First-principles data

[r2SCAN] Lu2CuCoO6 (P21/c): cell volume per atom = 10.2 Å3/atom
[r2SCAN] Sr2VWO6 (I4/m): volumetric mass density = 6.84 g/cm3, energy above the convex hull of competing phases = -25 meV per atom, cohesive energy per atom = 6.25 eV per atom, N(E_F) = 0.07 per eV per atom